First-principles data

r²SCAN gives substitutional Co (on Si) at the (113) twin interface in Strukturbericht C54 TiSi2 (2.79 solute atoms per nm², with a the shortest axis and c the longest) (remark: the solute changed the boundary's structure) a shortest Co-Si distance of 2.24 Å, a shortest Co-Ti distance of 2.58 Å, a Bader charge of the Co solute of -0.98 e and an expansion normal to the boundary, relative to the clean one of -0.18 Å.